First-principles data

Task: estimate the r²SCAN+rVV10 result for the etch step (*Si)3Si• + NF3(g) → (*Si)3SiF + NF2(g) (the dangling bond taking F from NF3) on Si(111), with one H on each top Si atom (1.15 nm² cell).
Answer: interatomic distance between the newly bonded Si and F atoms in the product 1.62 Å

Q: What does r²SCAN+rVV10 give for the etch step (*O)3Si(CH3) + HF(g) + HF(g) → (*O)3SiF + CH4(g) + HF(g) (HF replacing CH3, with a second HF as the proton's relay) on amorphous SiO2 with 4.1 Si-CH3 per nm² (at the Si that starts bonded to O at 1.62, O at 1.64, O at 1.67 and C at 1.85 Å, whose 1.85 Å bond breaks, 1.45 nm² cell) (remark: may include the release of crowding strain; one patch of a glass that a learned potential made; one site of one small amorphous model)?
A: The interatomic distance between the newly bonded Si and F atoms in the product is 1.58 Å.